Computed values

Q: What does PBE0-D3(BJ)/SMD//B3LYP-D4 give for Si-N bond breaking in silicon nitride (modeled by the cluster Si(NHSiH₃)₂(OH)-NHSiH₃) by an aqueous HF/HOAc etchant (associative reaction path, 1 M etchant as a preformed complex, 3 added explicit waters) (remark: this method missed its lab check; ωB97M-V's Si-N barriers are far below those from measured etch rates)?
A: The Gibbs energy barrier at 25 °C (largest rise from the reactants or any minimum reached first) is 42.1 kJ/mol and the log10 of the Eyring rate per bond in s⁻¹ (25 °C, 1 mol/L of preassociated etchant) is 5.4.